Calculated properties

r²SCAN predicts that MnFeB₂(001) surface (Amm2, no. 38) (top layer Fe, then B and, on the other side, top layer Mn, then B) has an avg. surface energy γs of 2.55 J m⁻² and a mean surface stress (fxx + fyy)/2 (tension positive) of 1.8 N/m.